Calculated properties

Task: estimate the scalar-relativistic MP2 result for an isolated neutral Br–Zr atom pair (lowest-energy electronic solution found, classical scattering integral over the repulsive part of the pair potential, energy as ECM) (remark: not checked against measurements; less sure, as one determinant describes the pair poorly).
Answer: MTCS at 100 eV 4.83 Å², MTCS at 300 eV 2.95 Å², MTCS at 1000 eV 1.54 Å² and MTCS at 3000 eV 0.815 Å²

Q: What does ωB97M-V//r²SCAN+rVV10 give for the reaction N-H* + GaMe3 → N-GaMe2* + CH4 (first ligand exchange) on GaN(10-10) surface terminated by one NH2 per top-layer Ga and one H per top-layer N (lateral cell area of 0.99 nm²) (remark: not checked against measurements)?
A: The ΔE_ads before reaction (negative if bound) is -1.17 eV, the reaction energy ΔE, separated reactants → separated products is -1.30 eV, the reaction energy from separated reactants to separated products, best site found is -1.77 eV, the reaction energy ΔE, separated reactants → adsorbed products (before desorption) is -1.51 eV and the desorption energy of the gas-phase product is 0.21 eV.

Q: What does r²SCAN+rVV10 give for the reaction O-H* + HfCp(NMe2)3 → O-Hf(NMe2)3* + CpH (HfCp(NMe2)3 = (cyclopentadienyl)tris(dimethylamido)hafnium) on a-SiO2 with an OH site density of 4.1 sites/nm² (slab cell with a surface area of 1.45 nm²) (remark: includes a surface proton's move; one patch of a glass that a learned potential made; the slab has a lower form)?
A: The length of the new Hf-O bond in the product is 2.39 Å.

Q: What does r²SCAN+rVV10 give for an isolated Ru adatom on Pt(111)?
A: The shortest adatom–Pt bond length at the global-minimum site is 2.46 Å, the adatom z coordinate at its ground-state site, with the clean surface's topmost atom at z = 0 is 1.77 Å, the q_Bader at the most stable adsorption site is 0.53 e, the absolute value of the Hirshfeld-projected spin moment on the adatom, most stable site is 2.71 Bohr magnetons and the energy in the hcp hollow less that in the fcc hollow is 0.118 eV.

Q: What does r²SCAN give for Ti migration by the vacancy mechanism in Mo in Im-3m (on Mo's site, paired with a vacancy of Mo) (remark: not checked against measurements)?
A: The migration barrier in all three dimensions is 1.43 eV, the maximum saddle-point energy of the dopant-moving jumps, with the lowest dopant–vacancy pair as zero is 1.23 eV and the solute–vacancy binding enthalpy at 0 K (positive when the pair is bound) is -0.06 eV.

Q: What does PBEsol ΔSCF on r²SCAN geometries give for a Se substitutional complexed with interstitial Cl in diamond cubic Si in Fd-3m (charge +1, atom: Si with 3 Si at 2.34 to 2.37 Å and 1 Se at 2.45 Å, 2.5 Å from the defect) (remark: such values missed their lab check; one k-point can split like atoms by about 0.3 eV; the frozen core may make Si's shifts 10 to 20% too large)?
A: The Si 2p core-level shift relative to the perfect crystal is 0.73 eV.

Task: estimate the r²SCAN result for an unsupported nanowire of diameter 0.48 nm with its axis along [001], made of Mo2N in I41/amd (12-atom Mo8N4 repeat unit) (remark: not checked against measurements; magnetic here, unlike the bulk, perhaps spuriously).
Answer: excess energy with respect to bulk at 0 K 1.572 eV per atom and energy relative to bulk, normalised to the nominal surface area (T = 0 K) 2.53 J m-2

Q: What does HSE06 give for Chevrel-phase YMo6Se8 (after r2SCAN structural relaxation)?
A: The ballistic conductance per unit area across the (0001) plane is 0.226 ×10¹⁵ S/m², the ballistic conductance per unit area across the (10-10) plane is 0.0973 ×10¹⁵ S/m², the ballistic conductance per unit area across the (11-20) plane is 0.0983 ×10¹⁵ S/m² and the ballistic conductance per unit area across the (10-11) plane is 0.149 ×10¹⁵ S/m².

Q: What does HSE06 on r²SCAN geometries give for the 108 O atoms in amorphous InGaO_x (In/Ga = 3/1) (undefected host, quenched structure no. 2) (remark: such values missed their lab check; a learned potential made the glass)?
A: The average absolute nuclear quadrupole coupling constant C_Q of ¹⁷O across all sites is 3.85 MHz, the mean absolute ¹⁷O quadrupolar coupling constant C_Q over the 53 sites coordinated by 3 metal atoms is 4.99 MHz and the mean absolute ¹⁷O quadrupolar coupling constant C_Q over the 55 sites coordinated by 4 metal atoms is 2.75 MHz.

Task: estimate the r²SCAN+rVV10 result for the reaction Si-C + NH3 → Si-NH2 + H-C of one molecule with one Si-C bond in amorphous SiOCN with 11% H (modelled as Si40O40N18C10H14) (at one 1.84 Å bond picked as typical, with the attacked Si bonded to 1 O and 3 C, and the leaving C to 2 H and 2 Si at angles of 105°, 109° and 114° to the bond) (remark: not checked against measurements; the glass is a bond-switching model; other bonds change too).
Answer: energy of the pre-reaction complex relative to the gas-phase molecule and the bare glass -0.64 eV

Task: estimate the rev-vdW-DF2 result for surface-bound CH3C(CH)CH2 on silicon-terminated Mo3Si(110).
Answer: nearest-neighbour C_ads–Si_surf distance 1.88 Å, nearest-neighbour C_ads–Mo_surf distance 2.35 Å, nearest-neighbour H_ads–Mo_surf distance 2.07 Å, maximum C–C bond distance in the adsorbate 1.51 Å and length of the C–H bond in the adsorbed state 1.15 Å

Q: What does ωB97M-V//ωB97X-D3(BJ) give for the gas-phase dissociative electron attachment e⁻ + Ti(NMe2)3 → Ti(NMe2)2 + NMe2⁻ (remark: not checked against measurements)?
A: The thermochemical threshold at 0 K is 3.10 eV.